Computed values

Al-doped monoclinic Hf0.5Zr0.5O2 (P21/c) with Al on 6.25% of cation sites and charge-compensating vacancies on 1.56% of O sites, fully relaxed Hf15Zr15Al2O63 supercell, one special quasi-random structure by r²SCAN -> mean static permittivity (at fixed strain) 18.3, lowest principal static permittivity (at fixed strain) 15.4, middle principal static permittivity (at fixed strain) 18.8, highest principal static permittivity (at fixed strain) 20.7
clean Mo(110) compared with amorphous SiO2 with an OH density of 4.1 nm⁻², initial uptake of MoCl5 after the inhibitor tris(dimethylamino)(methyl)silane (100 Pa; a full layer wherever it stays), partial pressure of the precursor: 10 Pa by transition-state theory on optB88-vdW//r2SCAN+rVV10 (no better than guessing on published processes) (remark: r2SCAN+rVV10 missed its lab check on sticking probabilities; first steps on ideal surfaces, not a film's selectivity; one patch of a glass that a learned potential made; the slab has a lower form; this approach missed its lab check on selectivity; uptake on Mo(110) may be too high; uptake on SiO2 is rough) -> log10 of the uptake rate on Mo(110) over that on SiO2 (250 °C) 2.0
cyclo[CCHCHCHCH] adsorbed on Si-terminated TaSi2(10-12) by RPBE//rev-vdW-DF2 (remark: the same calculation in rev-vdW-DF2 missed its lab check) -> formation energy (against CH4(g) and H2(g)) 6.72 eV
gas-phase abstraction MoHCp(CO)3 + OH → MoCp(CO)3 + H2O by PBE0-D3(BJ)//ωB97X-D3(BJ) (remark: the same calculation in ωB97M-V missed its lab check on transition metals' reaction enthalpies) -> reaction enthalpy at 298 K -199.9 kJ/mol
wurtzite AlN in P63mc, N on Al's site, charge -3, spin 1/2, about C1 symmetry, nucleus: Al with 4 N at 1.83 to 1.90 Å, 3.64 Å from the atom with the most spin by HSE06 -> quadrupole coupling eQVzz/h of ²⁷Al -3.92 MHz, field-gradient asymmetry η 0.30, net spin on the atom (in its Voronoi cell) 0.002 electrons, net s spin on the atom (in its PAW sphere) 0.001 electrons, net p spin on the atom (in its PAW sphere) 0.001 electrons
perovskite SrTiO3 with 1 Zr for Ti in 4 formula units, (111) film at +2% biaxial strain, space group P1, pseudocubic axes a ≤ b ≤ c, single domain at 0 K and fixed strain by r2SCAN+rVV10 with PBEsol's Born charges and ε∞ (remark: this method missed its lab check; for one orientation of the dopants; the cell is polar, so this may be a frozen ferroelectric's response; omits the quantum motion that keeps real SrTiO3 non-polar) -> permittivity between fields of ±1 MV/cm (normal to the film) 70.4, polarization induced by 1 MV/cm (normal to the film, in the stiffer sense) 6.00 μC/cm², energy density stored at 1 MV/cm (normal to the film, in the stiffer sense) 3.01 J/cm³
methyl-terminated amorphous SiO2 with residual OH (2.8 Si-CH3 and 1.4 OH per nm²), a model of SiOCH, reaction [C4H12NSi]* + Ru(acac)2(CO)2 → [C4H12NSi]Ru(acac)2(CO)* + CO (Ru(acac)2(CO)2 = bis(acetylacetonato)dicarbonylruthenium) at a full inhibitor layer of bis(dimethylamino)dimethylsilane (bound by SiMe2(NMe2)2 + H* → SiC4H12N* + C2H7N; 0.7 per nm²), 1.45 nm² surface unit cell by r2SCAN+rVV10 (remark: one patch of a glass that a learned potential made; the slab may have a lower form) -> reacting Ru-N distance at the transition state 2.20 Å, reacting Ru-C distance at the transition state 2.57 Å
reaction Ta((CH3)3CN)(NH2)* → Ta((CH3)3CN)* + NH2* on N-terminated ε-TaN(10-11) by rev-vdW-DF2 (remark: this method missed its lab check) -> activation barrier from the adsorbed reactant 0.98 eV